Calculated properties

Q: What does PET-MAD-S 1.6 (machine-learned potential) give for In₂CO (R-3m, rhombohedral) (biaxially strained by +1.6% in the (0001) plane)?
A: The volume is 15.1 Å³/atom.